Simulation summary

Na2BeGeCl6 in R3 by r2SCAN+rVV10 -> shortest Be–Cl bond length 1.93 Å, shortest Ge–Cl bond length 2.36 Å, shortest Na–Cl bond length 2.76 Å
triclinic MgMo2O2(PO4)2 in P-1 by r2SCAN+U (remark: without LO-TO splitting) -> highest Γ-point phonon frequency 1100 cm⁻¹
Pd5ZnSe in P4/mmm, holes by r2SCAN + SOC (remark: The undoped crystal's own electrons and holes change the coefficient by 10 μV/K or more up to 10²¹ per cm³ at 300 K, up to 10²¹ at 600 K and up to 10²¹ at 900 K, and the second set's often at heavier doping and lower temperature too. Those values hang on the overlap, and on giving electrons and holes the same relaxation time. r2SCAN can close a real gap. HSE06 gives these bands no gap) -> 300 K Seebeck coefficient when doped to 1e+18 carriers per cubic centimeter 14 uV/K, 300 K Seebeck coefficient when doped to 1e+19 carriers per cubic centimeter 14 uV/K, 300 K Seebeck coefficient when doped to 1e+20 carriers per cubic centimeter 14 uV/K, 300 K Seebeck coefficient when doped to 1e+21 carriers per cubic centimeter 12 uV/K
trigonal BaCa2MgSi2O8 in P-3, calculated at 300 K by r2SCAN -> a-axis lattice thermal conductivity 3.2 W m⁻¹ K⁻¹, κph ∥ b 3.2 W m⁻¹ K⁻¹, κL along c 3.7 W m⁻¹ K⁻¹